Simulation summary

Si3GeSn2 (P3m1), (11-20) surface, 8.2 Å film, hydrogen-capped / rev-vdW-DF2 / ionization potential: 4.66 eV